Computed values

* 3C-SiC, copper in an interstitial position, +1 charge state, 1 × 10²⁰ defects per cm³, excluding phonon scattering by free carriers: HSE06 (partly with r2SCAN force constants) + T-matrix and Boltzmann transport (remark: the same calculation in r2SCAN missed its lab check on dopants that give free carriers; the defect's scattering is probably a little low; may not be converged in the phonon mesh) relative reduction in κ_ph (300 K) 58 %, thermal resistivity increment ΔW (300 K) 2.5 m K/kW